[r2SCAN] Y2CoZn in Fm-3m, (110) surface plane, 7.2 Å thin film: mean distance to the closest neighbouring atom = 2.865 angstrom, extent of the slab's atomic coordinates along the surface normal = 4.886 angstrom, separation of the closest pair of atoms = 2.672 angstrom
[r2SCAN] Pd4As in P-421c, (001) surface, 5.7 Å film: calculated band gap Eg = 0.00 eV
[PBEsol] Mg2HgSe3 in Cc, Tl_Hg defect, 1-in-6 replacement (remark: doubtful): M_tot per cell = 0.500 Bohr magnetons, largest local magnetic moment (spin contribution) = 0.094 Bohr magnetons
[r2SCAN] Ca3VN3 in Cmcm: formation energy per atom = -1.27 eV atom⁻¹
[BEEF-vdW] MgIn8Bi6 in R-3, Sb_Bi defect, 1-in-12 replacement: density of states within about 0.4 eV of the Fermi energy = 0.442 states/eV per atom
[EV93] La3CuO6 in P2/m, (110) surface plane, 9.5 Å thin film: ionization potential = 4.56 eV
[HISS] CsLiCd3O4 in Cm, neutral V_Cd defect (site 1 of 3), periodic cell with 27 atoms: M_tot per cell = 2 Bohr magnetons, largest local magnetic moment (spin contribution) = 0.868 Bohr magnetons
[HSEsol] Nb8ReN9 in Cm, small pair separation: density of states within about 0.4 eV of the Fermi energy = 0.203 states/eV per atom
[LDA] Au2Ag2SnBi in I4mm, (100) surface plane, 8.3 Å thin film: vacuum work function = 4.54 eV
[PBEsol] C15 GdIr2, Hf_Gd defect, 1-in-8 replacement: energy of substitution = 0.57 eV
[HSE06+D3] zirconium trisulfide in P21/m, two-dimensional crystal, 2-layer-thick film: EA = 4.58 eV
[PBEsol] Sc2Zn2Al in P4/mbm: cell volume per atom = 17.9 Å3/atom